Pd2Pt2Al (I4/mmm) by WC -> mean density of states in a window of roughly ±0.2 eV centred on E_F 0.983 states/eV per atom